Simulation summary

Calculations on the vapor-phase ligand metathesis of SiF₄ with BH₃ giving SiHF₃ and BH₂F with CCSD(T)//ωB97X-D3(BJ) (remark: not checked against measurements) yield a reaction enthalpy at 298 K of -0.2 kJ/mol. Calculations on the reaction RuCp2 → Ru(C5H5)* + C5H5* (RuCp2 = bis(cyclopentadienyl)ruthenium) on a-Ta₂O₅ with a surface OH coverage of 4.7 per nm² (1.27 nm² supercell, gas pressure 10 Pa) with transition-state theory on optB88-vdW//r²SCAN+rVV10 (remark: r2SCAN+rVV10 missed its lab check on sticking probabilities; one patch of a glass that a learned potential made; the product can fall back, so it assumes a further step that takes 1 s; the saddle may be that of another motion; the slab has a lower form; with estimated vibrations) yield a log10 of the net rate per site in s⁻¹, ignoring competing reactions (150 °C) of -24.3, a log10 of the net rate per site in s⁻¹, ignoring competing reactions (250 °C) of -21.8, a log10 of the net rate per site in s⁻¹, ignoring competing reactions (350 °C) of -20.5 and a log10 of the net rate per site in s⁻¹, ignoring competing reactions (450 °C) of -19.5. With scalar-relativistic r²SCAN, we obtain for a free pair of neutral helium and tin atoms (lowest-energy electronic solution found, interaction potential in units of the bare nucleus–nucleus Coulomb energy) (remark: not checked against measurements) a screening function (2.4 Å apart) of 0.000140 and a screening function (2.6 Å apart) of 6.46e-05. With PBEsol on HSE06 geometries, we obtain for a substitutional C impurity at the Al site (CAl) in w-AlN (charge -2, spin 1/2, about Cs symmetry, nucleus: N with 4 Al at 1.80 to 2.16 Å, 2.78 Å from the atom with the most spin) (remark: this charge is never the stable one) an isotropic ¹⁴N hyperfine coupling a of 12.5 MHz, an axial ¹⁴N hyperfine coupling b (A∥ = a + 2b) of 2.66 MHz, a quadrupole coupling eQVzz/h of ¹⁴N of -0.33 MHz and a net spin on the atom (in its Voronoi cell) of 0.053 electrons. Calculations on a free pair of neutral sulfur and copper atoms (lowest-energy electronic solution found, interaction potential in units of the bare nucleus–nucleus Coulomb energy) with scalar-relativistic r²SCAN (remark: not checked against measurements) yield a screening function (0.2 Å apart) of 0.264, a screening function (0.25 Å apart) of 0.206, a screening function (0.3 Å apart) of 0.161, a screening function (0.35 Å apart) of 0.126, a screening function (0.4 Å apart) of 0.0998 and a screening function (0.45 Å apart) of 0.0808. With ωB97M-V/SMD//B3LYP-D4, we obtain for the first intermediate in the aqueous cleavage of the Si-N bond of Si(NH2)F2-NHSiH3 (a cluster model of silicon nitride) by water (3 further explicit waters, in pure water, associative path; at this point: adduct) a Si-N Wiberg bond order (bond to the leaving group) of 0.77, an intrinsic atomic orbital charge on the central Si of 1.89 e, an intrinsic atomic orbital charge on the leaving N of -1.19 e and a Si-O Wiberg bond order (new bond) of 0.39. With ωB97X-D3(BJ), we obtain for gaseous Rh(C2H5)CpI a dipole moment of 5.91 D. With r²SCAN + Boltzmann transport with a constant mean free path, we obtain for PuNi3-type YIr₃ (r2SCAN-relaxed structure) (remark: this method missed its lab check; the bands' parts of the mean Hall coefficient nearly cancel, so unequal scattering could change even its sign) an ordinary weak-field Hall coefficient at 295 K (negative if electron-like) (field along a) of 0.593 ×10⁻¹⁰ m³/C, an ordinary weak-field Hall coefficient at 295 K (negative if electron-like) (field along c) of 1.25 ×10⁻¹⁰ m³/C and an ordinary weak-field Hall coefficient at 295 K (negative if electron-like) (averaged over directions) of 0.813 ×10⁻¹⁰ m³/C. With r²SCAN+rVV10, we obtain for the reaction Mo(PhEt)2 → C16H19Mo* + H* (by C-H scission, on the surface's metal atoms; Mo(PhEt)2 = bis(ethylbenzene)molybdenum) at a full inhibitor layer of pyridine (bound by pyridine → C5H4N* + ½ H2; 4.5 per nm²) on pristine TiN(100) (1.78 nm² periodic slab model) (remark: not checked against measurements; a structure isn't fully relaxed; other bonds change too; the inhibitors move aside, over an unknown barrier) a reaction energy (from the separated reactants to the adsorbed products) of 0.23 eV. Calculations on the reaction O-H* + AlMe2(OiPr) → O-AlMe2* + iPrOH (first ligand exchange) on α-cristobalite SiO₂(101) surface with 4.9 single silanol groups/nm² (computational cell spanning 1.63 nm^2) with transition-state theory on HSE06-D3(BJ)//r²SCAN+rVV10 with a ωB97M-V cluster correction (remark: r2SCAN+rVV10 missed its lab check on barriers; the products lie above the transition state) yield a log10 of the rate constant of crossing the barrier in s⁻¹ (from the adsorbed state, 100 °C) of 9.5, a log10 of the rate constant of crossing the barrier in s⁻¹ (from the adsorbed state, 200 °C) of 10.1, a log10 of the rate constant of crossing the barrier in s⁻¹ (from the adsorbed state, 300 °C) of 10.5 and a log10 of the rate constant of crossing the barrier in s⁻¹ (from the adsorbed state, 400 °C) of 10.8. With LAK + Landauer transport, we obtain for interstitial C at the (8 9̄ 1 12)/(3 2 5̄ 1̄8) asymmetric grain boundary (64°) of hcp Ru (site ranked 78 of 106 by stability with a machine-learned interatomic potential (1 = most stable), 0.8 solute atoms/nm²) (remark: the same calculation in r2SCAN missed its lab check on pure metals' clean boundaries; it moved off that site as it relaxed) a specific resistance added to the clean boundary's of 0.056 fΩ m², a specific resistance of 0.754 fΩ m², a mean electron reflection probability (incident from the (8 -9 1 12) grain) of 55.7 %, a mean electron reflection probability (incident from the (3 2 -5 -18) grain) of 57.6 % and a Landauer conductance per area of 0.7509 ×10¹⁵ S/m². Calculations on 2H-MoS2 (P63/mmc) with V on 4.17% of the Mo sites (7.7×10²⁰ cm⁻³) (bulk layered crystal, periodic array of neutral dopants, at the undoped r2SCAN+rVV10 lattice, no spin-orbit coupling) with r²SCAN on r²SCAN+rVV10 geometries (remark: not checked against measurements) yield a number of free holes per dopant of 1. Calculations on Sn at the Σ3 (112)[1-10] symmetric tilt grain boundary in fcc Rh (one solute atom per 0.71 nm²) with r2SCAN (remark: not checked against measurements) yield a free-surface segregation energy from a substitutional site in bulk Rh (negative if bound) (solute left where the cleavage finds it) of -0.93 eV. Calculations on an O atom (bonded to 2 Ga and 2 Zn; 3.39 Å from the defect) (the lower in coupling of 2 such) at an O vacancy holding one H (charge -1; as H on metal; the missing O was bonded to 2 Ga and 1 Zn; nearest metals Ga at 1.6 Å, Ga at 1.7 Å, Zn at 2.1 Å, Zn at 2.6 Å and Zn at 3.5 Å) in gallium zinc oxide (amorphous, 1 Ga per 2 Zn) with HSE06 on r²SCAN geometries (remark: such values missed their lab check; a learned potential made the glass; metals trap two of the electrons, and in HSE06 such forms are almost never as stable as charge +1) yield a quadrupole coupling C_Q of ¹⁷O of -1.93 MHz. Calculations on Mg on a lattice site (MgC) in diamond (C) (growth conditions chosen to minimise the dopant's formation energy, chemical potentials of -0.03 eV (Mg) and 0.12 eV (C) referenced to the elements) with r²SCAN with HSE06 band edges (remark: not converged with the cell's size; an unsure finite-size correction; not checked against measurements) yield a formation energy with Fermi level at valence band top (charge -2) of 16.82 eV. With a collision-limit estimate on PBE0-D3(BJ), we obtain for the gas-phase reaction [Sn(OH)2]2 → 2 Sn(OH)2 (remark: not checked against measurements) a log10 of an upper bound on the high-pressure rate constant in s⁻¹ (200 °C) of 2.4, a log10 of an upper bound on the high-pressure rate constant in s⁻¹ (300 °C) of 5.2 and a log10 of an upper bound on the high-pressure rate constant in s⁻¹ (400 °C) of 7.1.